{"compound": "Si5P6O25", "space_group": "No. 148", "system": "neutral V_Si (site 3 of 3), 36-atom cell, from the pure elements", "method": "MACE-MPA-0+D3(BJ) (machine-learned potential)", "formation energy [eV]": 14.52}
{"compound": "Os3Sn15O14", "space_group": "No. 8", "system": "neutral V_O (site 6 of 10), 32-atom cell, from the pure elements", "method": "DFT (r2SCAN)", "formation energy [eV]": 3.81}
{"compound": "15R-silicon carbide", "system": "neutral C_i, 40-atom cell, Si-rich", "method": "DFT (PBE)", "formation energy [eV]": 7.00}
{"compound": "B6P", "space_group": "R-3m", "system": "neutral O interstitial, 28-atom cell, P-rich", "method": "MS2", "remark": "doubtful: it includes the strain energy of another functional's geometry", "formation energy [eV]": -0.81}